Calculated properties

Calculations on oxygen vacancy near the a-ZrO$_2$/a-Al$_2$O$_3$ interface (5.6 Å into the amorphous ZrO2 from interface 2, at a site bonded to 3 Zr) with DFT-HSE06 (remark: one site in one model; a nearby site is lower; a lower state of another sort isn't counted; the defect moves or rebonds away from this site; includes a wider rearrangement of the stack; not converged with the cell's size; a lower structure may be missing; this method missed its lab check) yield a (+2/+1) charge transition level above the VBM of amorphous ZrO$_2$ of 3.11 eV, a (+2/+1) charge transition level below the CBM of amorphous ZrO$_2$ of 1.96 eV, a (+2/+1) charge transition level above the VBM of amorphous Al$_2$O$_3$ of 2.74 eV and a (+2/+1) charge transition level below the CBM of amorphous Al$_2$O$_3$ of 2.70 eV.